MnTi on amorphous Al2O3 | r2SCAN with HSE06 band edges (remark: a learned potential made the glass; doubtful) | barrier height Φ_Bp 4.75 eV